At the HSEsol level, a neutral Pt-on-S antisite defect (PtS) in HfPtS₂Se₂ [No. 164] (24-site supercell) shows a calculated largest Eg near the Fermi energy of 1.484 eV and a calculated E_LUMO − E_HOMO of 1.484 eV.

According to HSE06, a neutral Sc interstitial in Sc8Ta [I4/mmm] (27-atom cell, Ta-rich) (remark: doubtful: it includes the strain energy of another functional's geometry) has an energy of formation of 2.69 eV.